DFT results

## Tl1 Y3 (Pm-3m), -1.5% biaxial strain in the (111) plane
HSE results
lowest zone-centre optic mode frequency (negative when imaginary): 78.10 cm^-1

## Mo17 O47 (P2/m)
MACE-MPA-0 (machine-learned potential) results
lowest zone-centre optic mode frequency (negative when imaginary): -163.7 cm^-1

## Ge7Si (P-4m2), -1% uniaxial strain along [100]
r²SCAN results
lowest zone-centre optic mode frequency (negative when imaginary): 75.61 cm^-1

## zinc metastannate (ZnSnO3) (R32)
GGA-PBEsol results
lowest zone-centre optic mode frequency (negative when imaginary): 99.13 cm^-1

## Pb3 Se2 Te2 Zn1 (R-3m)
SevenNet-0 (machine-learned potential) results
lowest zone-centre optic mode frequency (negative when imaginary): -33.66 cm^-1

## Co1 Rh1 Zr2 (Cmmm)
MACE-MPA-0 (machine-learned potential) results
lowest zone-centre optic mode frequency (negative when imaginary): 60.30 cm^-1

## Al10 Ta1 W1 (P312)
EAM (force field) results
lowest zone-centre optic mode frequency (negative when imaginary): 35.99 cm^-1

## Cl2 F1 H1 K1 V1 (Pmmm)
SevenNet-0 (machine-learned potential) results
lowest zone-centre optic mode frequency (negative when imaginary): 42.12 cm^-1

## Hg2 Po1 Te1 (P4/mmm), +2% uniaxial strain along [110]
HSE12 results
lowest zone-centre optic mode frequency (negative when imaginary): 12.57 cm^-1

## Ag1 C2 Rb1 (P42/mmc)
GGA-PBEsol results
lowest zone-centre optic mode frequency (negative when imaginary): 29.82 cm^-1
mean high-frequency relative permittivity: 3.416
direction-averaged n(0): 1.848
optical anisotropy Δn (ne − no): -0.212

## NaRa2ReO6 (Fm-3m)
GGA-PBEsol results
lowest zone-centre optic mode frequency (negative when imaginary): 50.00 cm^-1

## cesium monouranate (Cs2UO4) (I4/mmm), +2.25% biaxial strain in the (001) plane, other dimensions held
r2SCAN+D3(BJ) results
lowest zone-centre optic mode frequency (negative when imaginary): 64.85 cm^-1
mean high-frequency relative permittivity: 3.756
direction-averaged n(0): 1.938
optical anisotropy Δn (ne − no): -0.227